{"compound": "film of cubic GaP(111)B on trigonal SnS2(0001)", "method": "r2SCAN+rVV10", "ideal work of separation (W_sep) [J m-2]": 0.54, "shortest film–substrate distance [Å]": 2.30, "interface dipole potential step ΔV [eV]": -0.76}
{"compound": "interface between RhSi and Si(110), with interfacial Te", "method": "r2SCAN with HSE06 band edges", "remark": "this method failed its lab check", "n-type Schottky barrier height [eV]": 0.35, "p-type Schottky barrier height [eV]": 0.76}
{"compound": "amorphous SiO2/largely crystalline HfO2 with a layer of Th-Al oxide containing 75% Th and 25% Al", "method": "r2SCAN with HSE06's opening", "remark": "a learned potential made the glass", "calculated E_g(slab) [eV]": 5.119}
{"compound": "wurtzite-type GaN(11−20) with a Cu(111) overlayer", "method": "r2SCAN+rVV10", "interfacial spacing d [Å]": 1.98}
{"compound": "film of monoclinic HfO2(11-1) on body-centered cubic Ta(100)", "method": "r2SCAN+rVV10", "remark": "this method missed its lab check", "bulk static ε_zz of the film material (z along the film normal)": 16.7, "bulk ε_∞ of the film material along the surface normal": 4.52}
{"compound": "hexagonal BN(0001) on an orthorhombic AlGaN2(010) [wurtzite (10-10)] substrate", "method": "r2SCAN+rVV10 with HSE06 band edges", "barrier height for holes going from BN to AlGaN2 [eV]": 0.35, "barrier height for electrons going from AlGaN2 to BN [eV]": 1.47}
{"compound": "film of orthorhombic Na2S5(110) on cubic ZnGa2O4(110)", "method": "r2SCAN+rVV10", "ideal work of separation (W_sep) [J m-2]": 0.76, "shortest film–substrate distance [Å]": 2.24, "interface dipole potential step ΔV [eV]": -1.00}
{"compound": "orthorhombic LaYO3(100) contacted by cubic LaS(100)", "method": "r2SCAN+rVV10 with HSE06 band edges", "remark": "this method failed a lab check: a barrier's change between two metals on one substrate", "n-type Schottky barrier height [eV]": 1.75, "p-type Schottky barrier height [eV]": 4.61}
{"compound": "interface between La5Si3 and Si(111), with interfacial B", "method": "r2SCAN with HSE06 band edges", "remark": "this method failed its lab check", "n-type Schottky barrier height [eV]": 0.44, "p-type Schottky barrier height [eV]": 0.68}
{"compound": "C2/m AlNbO4(001) on P-3m1 Ge2Sb2Te5(0001)", "method": "r2SCAN+rVV10 with HSE06 band edges", "barrier height for holes going from AlNbO4 to Ge2Sb2Te5 [eV]": -3.64, "barrier height for electrons going from Ge2Sb2Te5 to AlNbO4 [eV]": 1.15}
{"compound": "film of trigonal ZrS2(0001) on rhombohedral Bi2GeTe4(0001)", "method": "r2SCAN+rVV10", "ideal work of separation (W_sep) [J m-2]": 0.24, "shortest film–substrate distance [Å]": 3.53, "interface dipole potential step ΔV [eV]": 0.27}
{"compound": "interface between V and InAlAs2(001)", "method": "DFT-r2SCAN", "areal energy density of the interface [J m-2]": 0.27}